DFT results

PET-MAD-S 1.6 (machine-learned potential) run on Al₄PAsSb₂ (R3m), shear strain of +2.4% between the [11̄00] and [112̄0] directions finished: lowest optical phonon at the zone centre (negative if imaginary) = 45.98 cm⁻¹
GGA-PBEsol run on B₇P₂N₃Sb₂ (R3m) finished: volume = 10.6 Å³ per atom